{"compound": "AlRhO₃", "space_group": "P6₃/mmc, no. 194", "method": "r²SCAN", "formation energy [eV/atom]": -2.12}
{"compound": "GdBiV₅O₁₄(AsO₄)", "space_group": "C2, no. 5", "method": "r²SCAN", "formation energy [eV/atom]": -2.36}
{"compound": "Na₂GaAlTe₄", "space_group": "I4̄2m, no. 121", "method": "r2SCAN+rVV10", "formation energy [eV/atom]": -0.76}
{"compound": "CoPt", "space_group": "Cmcm, no. 63", "method": "r²SCAN", "formation energy [eV/atom]": -0.11, "measured": "CoPt (P4/mmm): formation enthalpy -26.8 kJ/mol, or -0.139 eV/atom (ordered)"}
{"compound": "Y₅Th₂Ir₆", "space_group": "I4/mmm, no. 139", "method": "r²SCAN", "formation energy [eV/atom]": -0.78}
{"compound": "La₂UO₆", "space_group": "P2₁2₁2₁, no. 19", "method": "r²SCAN", "formation energy [eV/atom]": -3.64}
{"compound": "tricalcium tungstate", "space_group": "R3̄, no. 148", "method": "r2SCAN+rVV10", "formation energy [eV/atom]": -3.12, "measured": "Ca3WO6 (P21/c): formation enthalpy -2933 kJ/mol, or -3.0399 eV/atom (298 K)"}
{"compound": "KTh₂Te₂Se", "space_group": "P3̄m1, no. 164", "method": "GGA-PBEsol", "formation energy [eV/atom]": -1.35}